First-principles data

Calculations on the reaction Ir(cod)(Cp)* → Ir(Cp)* + cod* on Ir(211) precovered with 1.6 (Cp) per nm² (1.82 nm² cell, cod: 1,5-cyclooctadiene) with r2SCAN+rVV10//rev-vdW-DF2 (remark: the same calculation in rev-vdW-DF2 missed its lab check on clean surfaces' barriers; the barrier may be far too high, as the path may not begin at the reactant's lowest pose; the path may rise further; any barrier to entering the layer is left out; only an estimate, as no saddle converged) yield an energy of the transition state relative to the gas-phase reactant of -0.63 eV.
Calculations on the reaction MoHCp(CO)3* → MoCp(CO)3* + H* on Mo(110) precovered with 11.4 O per nm² (1.75 nm² cell) with RPBE//rev-vdW-DF2 (remark: the layer has a lower arrangement that the search missed) yield an energy of the transition state relative to the gas-phase reactant of 0.31 eV and an energy of the transition state less that on the clean surface, both relative to the gas of 3.19 eV.